[DFT-r2SCAN] Ru18Ni2Ti9B8 (No. 127): first-neighbor distance r(Ru–B) = 2.15 Å, dNN(Ni–Ni) = 2.41 Å, first-neighbor distance r(Ti–Ru) = 2.54 Å, first-neighbor distance r(Ti–B) = 2.63 Å
[DFT-r2SCAN] CoMoHf2 (No. 225): first-neighbor distance r(Hf–Co) = 2.80 Å, first-neighbor distance r(Hf–Mo) = 2.80 Å
[DFT-r2SCAN] Rh5WV4 (No. 47): first-neighbor distance r(V–Rh) = 2.66 Å, first-neighbor distance r(W–Rh) = 2.69 Å
[DFT-r2SCAN] Zn2Ni3Ba (No. 191): first-neighbor distance r(Ni–Zn) = 2.47 Å, first-neighbor distance r(Ba–Zn) = 3.13 Å
[r2SCAN+rVV10] Pb3S2Cl2 (No. 12): first-neighbor distance r(Pb–S) = 2.75 Å, first-neighbor distance r(Pb–Cl) = 2.89 Å
[DFT-r2SCAN] Ti4C2SbP (No. 187): first-neighbor distance r(Ti–C) = 2.15 Å, first-neighbor distance r(Ti–P) = 2.50 Å, first-neighbor distance r(Ti–Sb) = 2.89 Å
[DFT-r2SCAN] YCoGeH (P4/nmm): first-neighbor distance r(Y–H) = 2.29 Å, first-neighbor distance r(Co–Ge) = 2.33 Å
[DFT-r2SCAN] AgLa2Si2 (No. 127): dNN(Si–Si) = 2.39 Å, first-neighbor distance r(Ag–Si) = 2.97 Å, first-neighbor distance r(La–Si) = 3.12 Å